First-principles data

compound  symmetry  system  theory  remark  tin-119 hyperfine tensor eigenvalue with the smallest absolute value [MHz]  principal ¹¹⁹Sn hyperfine coupling constant of intermediate magnitude [MHz]  A(¹¹⁹Sn) principal value (largest in magnitude) [MHz]
rutile SnO2  P42/mnm  In on Sn's site next to In on Sn's site, charge +1, spin 3/2, about C1 symmetry, nucleus: Sn with 6 O at 2.00 to 2.13 Å, 2.13 Å from the atom with the most spin  hybrid DFT (HSE06)  a lower, rearranged state exists; a state with opposed spins is lower; the ground state is unsure; the isotropic part lacks core polarization  45.1  47.5  52.2